Simulation summary

crystal	symmetry	method	formation energy [eV atom⁻¹]	measured
BaZn2S3	Cmc21, orthorhombic	DFT (r2SCAN)	-1.4	-
Mg2CrO3(OH)2	Pbcm, orthorhombic	r2SCAN+rVV10	-2.1	-
Tb2Tc2O7	Fd-3m, cubic	DFT (r2SCAN)	-2.8	-
ScFeC2	P63/mmc, hexagonal	DFT (r2SCAN)	-0.3	-
Ca3LaHfTa3O14	R-3m	DFT (r2SCAN)	-3.5	-
TlNbF6	Fm-3m	DFT (r2SCAN)	-3.1	-
Ti5WB9	Cmcm, orthorhombic	DFT (r2SCAN)	-1.0	-
rock-salt LaN	Fm-3m, cubic	DFT (r2SCAN)	-1.5	formation enthalpy = -72 kcal/mol, or -1.56 eV/atom (298 K)
InAlNbSe5	C2/m, monoclinic	r2SCAN+rVV10	-0.8	-
Au4PCl	P-1, triclinic	r2SCAN+rVV10	-0.2	-
TaNbSi2N6	Pmm2	DFT (r2SCAN)	-1.1	-
Cs2CI	I-42d, tetragonal	DFT (r2SCAN)	-0.8	-
Ti3PtP2	Pnma, orthorhombic	r2SCAN+rVV10	-1.0	-
In2Zr3TiS8	R-3m, rhombohedral	DFT (r2SCAN)	-1.5	-
LiMnAs	P4/nmm, tetragonal	r2SCANh	-0.7	-
MgCoTe3	P21, monoclinic	r2SCAN+rVV10	-0.4	-
K2RhO3	Immm, orthorhombic	DFT (r2SCAN)	-1.2	-
La2YCuO5	P21/m, monoclinic	DFT (r2SCAN)	-3.1	-
AsCl5	P4/nmm, tetragonal	r2SCAN+rVV10	-0.6	-
La4Y2O9	C2/m	DFT (r2SCAN)	-3.7	-
YRhTiO5	Pbam	r2SCAN+rVV10	-2.8	-
Li2CoO2	P-3m1	hybrid DFT (HSE06)	-1.7	-
SrGe2	P-3m1, trigonal	DFT (r2SCAN)	-0.6	-
Li3La3As4	I-43d	DFT (r2SCAN)	-1.2	-
TiV3S4	P-3m1, trigonal	DFT (r2SCAN)	-1.4	-
Li2AlMoO4	R-3m, rhombohedral	r2SCAN+U	-2.4	-
Cs2RbNbSe4	P212121, orthorhombic	HSEsol	-1.3	-
Al2ZrS5	C2/m, monoclinic	r2SCAN+rVV10	-1.4	-
Sc2TiMnRh2	P-3m1, trigonal	DFT (PBEsol)	-0.6	-
SrScO	P2/m, monoclinic	DFT (r2SCAN)	-2.1	-
Hg2MnF6	P2/c, monoclinic	r2SCAN+U+rVV10	-2.1	-
WMnIr2	Pmm2, orthorhombic	DFT (r2SCAN)	-0.3	-